crystal; symmetry; case; functional; average volume per atom [Å³/atom]
Au1 Mg3 Pt2; P4/mmm; at 3 GPa; r2SCAN+SOC; 15.7